When an O atom (bonded to 3 Al at 1.78 to 1.91 Å; 5.0 Å into the amorphous Al2O3 from the electrode's outer plane) in a stack of amorphous Al2O3 sandwiched between two Ru(0001) electrodes is calculated with LAK ΔSCF on r2SCAN geometries (remark: atoms' shifts narrowly missed their lab check; one small model of the interface; the stack has a lower, rebuilt form; the shift's zero is unsure by a few tenths of an eV), the O 1s peak shift toward higher binding energy from the average position in a-Al2O3 at 3 to 5.5 Å from the metal surface is -0.34 eV.
When an O atom (of a hydroxyl; neighbours Ga at 1.83 Å (which has 4 O), In at 2.16 Å (6 O); H at 1.004 Å; 1.0 Å from the defect) at interstitial H (charge +1; as a hydroxyl; nearest metals Ga at 2.3 Å, Ga at 2.5 Å, Ga at 2.6 Å, In at 2.7 Å and In at 3.5 Å) in amorphous multicomponent oxide with In, Ga and Zn cations in a mole ratio of 2:2:1 is calculated with HSE06 ΔSCF on r2SCAN geometries (remark: a learned potential made the glass; includes a lasting rearrangement of the glass; without the cell's charged background, about 0.2 eV higher per unit of positive charge), the O 1s binding energy relative to the average for oxygen in the defect-free film is 1.44 eV.
We ran PBEsol ΔSCF on HSE06 geometries on an O atom (bonded to 2 Si at 1.61 to 1.62 Å with an angle of 153°; 2.5 Å from the defect's centre; 4.9 Å into the amorphous SiO2 from the interface) at an O vacancy (charge 0; 5.5 Å into the amorphous SiO2 from the interface) in a stack of (110)Si/SiO2 structure (remark: atoms' shifts narrowly missed their lab check; one small model of the interface) and found that its O 1s core-level shift with respect to the mean binding energy in the interior of a-SiO2 without the defect is -0.10 eV, its initial-state (IS) core-level shift ΔE_IS of O 1s, with the mean binding energy inside the defect-free amorphous SiO2 taken as zero is 0.08 eV and its ΔBE(O 1s), final-state component, w.r.t. avg. BE inside defect-free a-SiO2 is -0.18 eV.
We ran r2SCAN ΔSCF on an O atom (neighbours Zn at 1.89 Å (which has 4 O), Zn at 1.99 Å (5 O), In at 2.15 Å (5 O), In at 2.39 Å (4 O); 3.57 Å from the defect) at an O vacancy (charge 0; the missing O was bonded to 2 In and 1 Ga; nearest metals In at 1.7 Å, In at 1.9 Å, Ga at 2.3 Å, In at 3.3 Å and In at 3.7 Å) in amorphous multicomponent oxide with In, Ga and Zn cations in a mole ratio of 3:1:2 (remark: not checked against measurements; a learned potential made the glass; it may ionize in a larger cell) and found that its O 1s binding energy relative to the average for oxygen in the defect-free film is -0.46 eV.
When an O atom (bonded to 2 Si at 1.68 Å with an angle of 145°; 3.7 Å from the defect's centre; 2.7 Å into the amorphous Si4O5N2 from the interface) at interstitial H (charge +1; 4.9 Å into the amorphous Si4O5N2 from the interface) in a stack of (001)Si/Si4O5N2 structure is calculated with PBEsol ΔSCF on HSE06 geometries (remark: atoms' shifts narrowly missed their lab check; one small model of the interface), the O 1s core-level shift with respect to the mean binding energy in the interior of a-Si4O5N2 without the defect is 0.57 eV, the initial-state (IS) core-level shift ΔE_IS of O 1s, with the mean binding energy inside the defect-free amorphous Si4O5N2 taken as zero is 0.93 eV and the ΔBE(O 1s), final-state component, w.r.t. avg. BE inside defect-free a-Si4O5N2 is -0.36 eV.
When S substituting for O in ordered Hf0.5Zr0.5O2 in #7 (polar orthorhombic phase, Hf and Zr in alternate (001) planes, charge 0, on the O site with 2 Hf at 2.04 to 2.14 Å and 1 Zr at 2.17 Å, atom: O with 2 Hf at 2.07 to 2.14 Å and 2 Zr at 2.20 to 2.29 Å, 4.2 Å from the defect) is calculated with PBEsol ΔSCF on r2SCAN geometries (remark: such values missed their lab check), the O 1s XPS chemical shift vs. the equivalent site in the defect-free crystal is 0.22 eV and the O 1s core-level binding energy shift relative to the average over O sites in the perfect crystal is 0.44 eV.
When an O atom (bonded to 1 Si at 1.64 Å and 1 Al at 1.68 Å with an angle of 129°; 3.5 Å from the defect's centre; 0.7 Å into the amorphous SiO2 from the interface) at interstitial H (charge +1; 1.5 Å into the amorphous SiO2 from the interface) in a stack of amorphous SiO2 with an amorphous Al2O3 overlayer is calculated with HSE06 ΔSCF (remark: atoms' shifts narrowly missed their lab check; one small model of the interface; includes a wider rearrangement of the stack; includes this model's interface dipole; not converged with the cell's size), the O 1s core-level shift with respect to the mean binding energy in the interior of a-Al2O3 without the defect is 0.28 eV.
When an O atom (bonded to C and Al) of intact adsorbed Al(OiPr)3 on α-cristobalite SiO2(101) with 4.9 single silanols per nm² (coverage 0.61 per nm²) is calculated with PBEsol ΔSCF on r2SCAN+rVV10 geometries (remark: not checked against measurements), the core-level O 1s binding-energy shift (relative to O bonded to C and Al in gaseous Al(OiPr)3) is -0.66 eV.
We ran LAK ΔSCF on r2SCAN geometries on an O atom (neighbours Zn at 1.91 Å (which has 3 O), Ga at 1.91 Å (3 O), Zn at 1.92 Å (4 O), Zn at 2.11 Å (4 O); 2.74 Å from the defect) at an O vacancy (charge 0; the missing O was bonded to 1 In, 1 Ga and 1 Zn; nearest metals In at 1.4 Å, Ga at 1.4 Å, Zn at 2.6 Å, Zn at 3.4 Å and Zn at 3.5 Å) in amorphous InGaZnO4 of low density (5.24 g/cm³) (remark: not checked against measurements; a learned potential made the glass) and found that its O 1s binding energy relative to the average for oxygen in the defect-free film is 0.34 eV.
When an O atom (bonded to 1 Zn at 1.89 Å, 1 Mg at 1.98 Å and 1 In at 2.05 Å; bonded to the added Mg; 2.1 Å into the amorphous InGaZnO4 from the interface) at Mg on Ga's site with added H (charge 0; 4.3 Å into the amorphous InGaZnO4 from the interface) in a stack of a-SiO2/a-InGaZnO4 stack (model 2) is calculated with r2SCAN ΔSCF on HSE06 geometries (remark: atoms' shifts narrowly missed their lab check; one small model of the interface), the O 1s core-level shift (CLS) referenced to the same atom in the defect-free cell is -0.83 eV.
When an O atom (in CO2; bonded to C) of reacted CO2 (inserted into a surface Si-Si bond) on (2×1)-reconstructed Si(100) surface with each dimer atom capped by one H (coverage = 0.85/nm2) is calculated with r2SCAN ΔSCF on r2SCAN+rVV10 geometries (remark: not checked against measurements; other products may be lower; less sure, as electrons probably drifted into a level that the hole pulls down), the O 1s CLS vs. C-bonded O in gas-phase CO2 is -5.76 eV and the final-state contribution to the O 1s core-level shift relative to O bonded to C in gas-phase CO2 is -3.43 eV.
We ran HSE06 ΔSCF on an O atom (bonded to 4 Al at 1.88 to 2.15 Å; 1.8 Å into the amorphous Al2O3 from the interface) in a stack of As-terminated In0.5Ga0.5As(001) capped with Al2O3 (remark: atoms' shifts narrowly missed their lab check; one small model of the interface; the alloy is an ordered stand-in) and found that its E_B − ⟨E_B⟩ for O 1s (average taken inside the amorphous Al2O3) is -0.45 eV.
When an O atom (bonded to 2 Ga at 1.86 to 1.89 Å, 1 Hf at 2.26 Å and 1 In at 2.34 Å; 3.3 Å from the defect's centre; 2.0 Å into the amorphous InGaZnO4 from the interface) at interstitial H (charge +1; 0.4 Å into the amorphous HfO2 from the interface) in a stack of amorphous InGaZnO4 with an amorphous HfO2 overlayer is calculated with r2SCAN ΔSCF on HSE06 geometries (remark: atoms' shifts narrowly missed their lab check; one small model of the interface; includes a wider rearrangement of the stack), the O 1s core-level shift with respect to the mean binding energy in the interior of a-InGaZnO4 without the defect is 0.81 eV.
When an O atom (bonded to 2 Hf at 2.05 to 2.13 Å and 1 Zr at 2.13 Å; 2.7 Å from the defect's centre; 5.6 Å into the orthorhombic Hf0.5Zr0.5O2 from the interface) at an O vacancy (charge 0; 3.0 Å into the orthorhombic Hf0.5Zr0.5O2 from the interface) in a stack of orthorhombic Hf0.5Zr0.5O2(100) on amorphous SiO2 is calculated with r2SCAN ΔSCF on HSE06 geometries (remark: atoms' shifts narrowly missed their lab check; one small model of the interface; the alloy is an ordered stand-in), the O 1s core-level shift (CLS) referenced to the same atom in the defect-free cell is -0.01 eV.
When a pair made of S substituting for O and a vacancy on the O sublattice in wurtzite ZnO in #186 (charge 0, atom: O with 4 Zn at 1.96 to 1.97 Å, 3.3 Å from the defect) is calculated with r2SCAN ΔSCF (remark: such values missed their lab check), the O 1s core-level shift (CLS) referenced to the ideal bulk crystal is -0.05 eV, the initial-state contribution to the O 1s core-level shift relative to the perfect crystal is -0.06 eV and the final-state contribution to the O 1s core-level shift relative to the perfect crystal is 0.01 eV.
When an O atom (of a hydroxyl; neighbours Zn at 1.96 Å (which has 4 O), In at 2.30 Å (5 O), In at 2.49 Å (7 O); H at 0.984 Å; 0.98 Å from the defect) at interstitial H (charge -1; as a hydroxyl; nearest metals In at 2.3 Å, Zn at 2.3 Å, In at 2.4 Å, In at 2.5 Å and In at 2.9 Å) in amorphous indium zinc oxide with an atomic In:Zn ratio of 2:1 is calculated with LAK ΔSCF on r2SCAN geometries (remark: a learned potential made the glass; it may ionize in a larger cell; metals trap two of the electrons, and in HSE06 such forms are almost never as stable as charge +1; includes a lasting rearrangement of the glass; without the cell's charged background, about 0.2 eV higher per unit of positive charge), the O 1s binding energy relative to the average for oxygen in the defect-free film is 1.19 eV.
We ran r2SCAN ΔSCF on HSE06 geometries on an O atom (bonded to 2 Al at 1.67 to 1.68 Å with an angle of 159°; 2.4 Å into the amorphous Al2O3 from the interface) in a stack of orthorhombic HfO2(100) on amorphous Al2O3 (remark: atoms' shifts narrowly missed their lab check; one small model of the interface; the band offset between the layers probably has the wrong sign) and found that its O 1s core-level shift (CLS) from the average BE inside the orthorhombic HfO2 layer is -0.36 eV.
When an O atom (neighbours Ga at 1.81 Å (which has 4 O), Ga at 1.93 Å (5 O), Ga at 1.95 Å (5 O)) in amorphous gallium zinc oxide with an atomic Ga:Zn ratio of 5:1 (melt-quench model no. 2, without defects) is calculated with r2SCAN ΔSCF (remark: not checked against measurements; a learned potential made the glass), the O 1s binding energy relative to the average for oxygen in the defect-free film is -0.15 eV.
When the O interstitial in wurtzite AlN in #186 (charge -2, atom: O with 3 Al at 1.79 Å, part of the defect) is calculated with HSE06 ΔSCF on r2SCAN geometries (remark: such values missed their lab check), the O 1s core-level binding energy shift relative to substitutional O on the N site in charge state +1 is -5.53 eV.
We ran r2SCAN ΔSCF on HSE06+D3(BJ) geometries on an O atom (bonded to 1 S at 1.57 Å and 1 Si at 1.69 Å with an angle of 148°; 0.0 Å from the defect's centre; 0.3 Å into the amorphous SiO2 from the interface) at an O dangling bond (backed by one Si) (charge +1; 0.3 Å into the amorphous SiO2 from the interface) in a stack of non-crystalline SiO2 on top of a single MoS2 monolayer (remark: atoms' shifts narrowly missed their lab check; one small model of the interface; atoms move off their sites) and found that its O 1s core-level shift with respect to the mean binding energy in the interior of a-SiO2 without the defect is 0.73 eV.
When an O atom (bonded to 3 Al at 1.72 to 1.85 Å; 4.4 Å from the defect's centre; 5.1 Å into the amorphous Al2O3 from the interface at the Ga face (0001) of GaN) at an O vacancy (charge +2; 3.6 Å into the amorphous Al2O3 from the interface at the Ga face (0001) of GaN) in a stack of Al2O3 on GaN(0001) is calculated with r2SCAN ΔSCF on HSE06 geometries (remark: atoms' shifts narrowly missed their lab check; one small model of the interface; the glass has partly ordered; includes a wider rearrangement of the stack), the O 1s core-level shift (CLS) referenced to the same atom in the defect-free cell is 0.91 eV.
When an O atom (in CHO2; bonded to C, and to Mo of the surface; accepting an H bond from O) of reacted HCOOH (split into CHO2 (on Mo) and H (on O)) on Mo(110) with one threefold-site O atom per two top-layer Mo atoms (2×1 periodicity) (coverage = 0.89/nm2) is calculated with r2SCAN ΔSCF on r2SCAN+rVV10 geometries (remark: not checked against measurements; other products may be lower), the O 1s binding energy shift relative to O bonded to C in gas-phase HCOOH (work function of the adsorbate-free surface added) is -1.63 eV, the O 1s CLS in the initial-state approximation, relative to O bonded to C in gas-phase HCOOH, after addition of the adsorbate-free slab's work function is 1.97 eV and the final-state contribution to the O 1s core-level shift relative to O bonded to C in gas-phase HCOOH, with the work function of the adsorbate-free surface added is -3.60 eV.
We ran HSE06 ΔSCF on r2SCAN geometries on a pair made of the H interstitial and an O interstitial in c-In2O3 (charge -1, atom: O with 4 In at 2.03 to 2.53 Å and 1 O at 2.44 Å, 2.4 Å from the defect) (remark: such values missed their lab check) and found that its O 1s core-level shift (CLS) referenced to the ideal bulk crystal is -1.09 eV.
When an O atom (neighbours Zn at 2.02 Å (which has 4 O), In at 2.13 Å (5 O), In at 2.23 Å (5 O), In at 2.26 Å (5 O); 2.54 Å from the defect) at interstitial H (charge -1; as H on metal; nearest metals In at 1.8 Å, In at 2.0 Å, In at 2.9 Å, In at 3.0 Å and Ga at 3.0 Å) in amorphous multicomponent oxide with In, Ga and Zn cations in a mole ratio of 4:1:1 is calculated with LAK ΔSCF on r2SCAN geometries (remark: not checked against measurements; a learned potential made the glass; usually not the lowest form at this charge; without the cell's charged background, about 0.2 eV higher per unit of positive charge), the O 1s binding energy relative to the average for oxygen in the defect-free film is -0.64 eV.